| Crystal | Space group | Case | Functional | Nearest-neighbor Mo-N distance (charge state 0) [angstrom] | off-center displacement of Mo (charge state 0) [angstrom] | Nearest-neighbor Mo-N distance (charge state -1) [angstrom] | off-center displacement of Mo (charge state -1) [angstrom] |
|---|---|---|---|---|---|---|---|
| ordered In0.125Al0.875N | Cm | Mo-on-Al substitution, an ordered alloy, on the 4b site with 4 N neighbours at a mean 1.90 Å | HSE | 2.03 | 0.10 | 2.10 | 0.11 |